Q: What does HSE06 give for the (0 1 0) facet of lead monotelluride (PbTe) in P63/mmc (film thickness 11.6 Å)?
A: The electron affinity (EA) is 4.19 eV.
When PbTe (cubic, Fm-3m) is measured, the electron affinity is 4.6 eV (298 K).

Q: What does revTPSS give for a (110) thin film of indium monoarsenide (InAs) (~9 Å thick)?
A: The electron affinity (EA) is 3.94 eV.